Simulation summary

At the r²SCAN+U level, Fe<sub>2</sub>SrO<sub>4</sub> (P2<sub>1</sub>) shows a modulus of rigidity of 31 GPa and a Young's modulus (Y) of 80 GPa. According to r²SCAN, Hf<sub>6</sub>ON<sub>2</sub> (P-31m) has a modulus of rigidity of 110 GPa and a Young's modulus (Y) of 277 GPa. According to r²SCAN+rVV10, TaTiSr<sub>2</sub>O<sub>6</sub> (Fm-3m) has a modulus of rigidity of 111 GPa and a Young's modulus (Y) of 279 GPa. According to r²SCAN, IrOsW<sub>2</sub> (Pmm2) has a modulus of rigidity of 166 GPa and a Young's modulus (Y) of 431 GPa. At the r²SCAN level, Sr6Sn2NF (Fm-3m) shows a modulus of rigidity of 34 GPa and a Young's modulus (Y) of 80 GPa. According to r²SCAN, orthorhombic platinum monosilicide (Pnma) has a modulus of rigidity of 77 GPa and a Young's modulus (Y) of 202 GPa. According to r²SCAN, Mo<sub>4</sub>Ti<sub>3</sub>C<sub>7</sub> (P3m1) has a modulus of rigidity of 220 GPa and a Young's modulus (Y) of 535 GPa. At the r²SCAN+rVV10 level, TlLiSe (P3m1) shows a modulus of rigidity of 8 GPa and a Young's modulus (Y) of 20 GPa. According to r²SCAN+rVV10, ordered Tl<sub>2</sub>SiTe<sub>2.5</sub>Se<sub>0.5</sub> (C2) has a modulus of rigidity of 4 GPa and a Young's modulus (Y) of 12 GPa. At the r²SCAN+rVV10 level, Zr<sub>3</sub>Mg<sub>2</sub>N<sub>5</sub> (I4/mmm) shows a modulus of rigidity of 166 GPa and a Young's modulus (Y) of 400 GPa. At the r²SCAN level, Be<sub>2</sub>Ta<sub>4</sub>C<sub>5</sub> (P-3m1) shows a modulus of rigidity of 229 GPa and a Young's modulus (Y) of 550 GPa. According to r²SCAN, Na2AgAuSe2 (C2/m) has a modulus of rigidity of 7 GPa and a Young's modulus (Y) of 19 GPa. At the r²SCAN level, full-Heusler TiFe<sub>2</sub>Ge shows a modulus of rigidity of 149 GPa and a Young's modulus (Y) of 369 GPa. According to r²SCAN, neodymium orthoniobate (C2/c) has a modulus of rigidity of 49 GPa and a Young's modulus (Y) of 130 GPa. At the r²SCAN+U level, Sc2MoO6 (P2/c) shows a modulus of rigidity of 75 GPa and a Young's modulus (Y) of 199 GPa. According to PBEsol, ordered Hf<sub>0.5</sub>Ti<sub>0.5</sub>N (P6<sub>3</sub>/mmc) has a modulus of rigidity of 186 GPa and a Young's modulus (Y) of 458 GPa. According to r²SCAN+U, TiMgO<sub>2</sub> (C2/m) has a modulus of rigidity of 125 GPa and a Young's modulus (Y) of 302 GPa. At the r²SCAN level, ZrTi (Amm2) shows a modulus of rigidity of 43 GPa and a Young's modulus (Y) of 112 GPa. According to r²SCAN+rVV10, ordered In<sub>0.25</sub>Ga<sub>0.5</sub>Al<sub>0.25</sub>Sb (P-42m) has a modulus of rigidity of 30 GPa and a Young's modulus (Y) of 76 GPa. At the r²SCAN+rVV10 level, Ba<sub>5</sub>O<sub>4</sub> (Immm) shows a modulus of rigidity of 29 GPa and a Young's modulus (Y) of 73 GPa. At the r²SCAN level, Ta<sub>7</sub>Sb (F4<sub>1</sub>32) shows a modulus of rigidity of 80 GPa and a Young's modulus (Y) of 211 GPa. According to r²SCAN+rVV10, RuSi2Se2 (P21/c) has a modulus of rigidity of 84 GPa and a Young's modulus (Y) of 205 GPa. According to r²SCAN, IrRhO<sub>4</sub> (P-42<sub>1</sub>m) has a modulus of rigidity of 108 GPa and a Young's modulus (Y) of 286 GPa. According to r²SCAN, TiAlCsO<sub>4</sub> (F-43m) has a modulus of rigidity of 30 GPa and a Young's modulus (Y) of 82 GPa.